First-principles data

## Y2ZnSnO6 in C2/m
SevenNet-l3i5+D3(BJ) (machine-learned potential) results
formation enthalpy: -2.56 eV per atom

## Sr$_2$CaMgCl$_8$ in Cmmm
r2SCAN meta-GGA results
formation enthalpy: -2.58 eV per atom